C20H16Br4FeS8Se8 (P-1), biaxial ε∥ = -2.4%, (010) plane by rVV10 (remark: doubtful: the cell isn't fully relaxed) → magnetic moment 0.08 μ_B/atom
BaLaFeSnO6 (Pc) by HSE06 (remark: not the ground state) → magnetic moment 0.50 μ_B/atom
CsKOsO4 (I-4) by r²SCAN → enthalpy of formation -1.46 eV per atom
YTi2Ir2 (I4/mmm) by PBEsol → volume 18.8 Å^3/atom
Au9AgIn2 (I4/mmm), 67% unlike-species pairs, I4/mmm ordering by PBEsol → volume 17.6 Å^3/atom
Ru3NiAl4 (Cmmm), uniaxial strain ε = +0.8% along [001] by MACE-MPA-0 (machine-learned potential) → energy relative to the unstrained structure 0.763 meV atom⁻¹, uniaxial stress (tension positive) 2.260 GPa
Ca3Nb2O8 (R-3m) by PBEsol → CBM effective mass 0.46 m_0
Hf6SnBi2 (P-62m), uniaxial strain ε = +1.5% along [0001] by HISS → calculated band-gap energy 0.00 eV
CsZn2I5 (C2) by PET-OMat-S (machine-learned potential) → lowest q = 0 optical phonon frequency ν_opt (minus sign if imaginary) 18.43 cm-1
AgHSe (Cc) by B3PW91 → calculated band-gap energy 1.89 eV
NiAuCu3In (P3m1) by HSE06 → density of states within about 0.2 eV of the Fermi energy 0.312 states/eV per atom
Sn5Ge3Si2 (Imm2) by PBEsol → density of states within about 0.2 eV of the Fermi energy 0.092 states/eV per atom
BaSrRu2O6 (Imm2) by r²SCAN → magnetic moment 0.40 μ_B/atom
InB3P4 (P3m1) by SOGGA (remark: doubtful: it includes the strain energy of another functional's geometry) → enthalpy of formation -0.13 eV per atom
V2PdAuS4 (P312), uniaxial strain ε = -0.5% along [0001] by r²SCAN → density of states within about 0.4 eV of the Fermi energy 0.460 states/eV per atom, energy relative to the unstrained structure 0.447 meV atom⁻¹, uniaxial stress (tension positive) -1.873 GPa
SbPbF7 (P-1), 2 GPa by r2SCAN+rVV10 → volume 12.9 Å^3/atom